Task: estimate the r²SCAN on HSE06 geometries result for substitutional technetium on the hafnium site in monoclinic HfO2 (charge -2, spin 1/2, about C1 symmetry, nucleus: Hf with 7 O at 2.03 to 2.27 Å, 3.13 Å from the atom with the most spin) (remark: hardly checked against measurements for such a metal; the isotropic part lacks core polarization).
Answer: Hf-177 isotropic HFCC 11.2 MHz and dipolar ¹⁷⁷Hf hyperfine coupling constant T (A∥ = a_iso + 2T) -0.17 MHz